Simulation summary

When an O atom (bonded to 1 In, 1 Ga and 2 Zn; 3.26 Å from the defect) at an O vacancy (charge 0; the missing O was bonded to 2 In, 1 Ga and 1 Zn; nearest metals Zn at 1.5 Å, Ga at 1.6 Å, In at 2.3 Å, In at 2.6 Å and Zn at 3.8 Å) in low-density a-InGaZnO4 (ρ = 5.53 g/cm³) is calculated with LAK on r2SCAN geometries (remark: such values missed their lab check; a learned potential made the glass; the sign means little, as η is near 1), the quadrupole coupling C_Q of ¹⁷O is -3.59 MHz.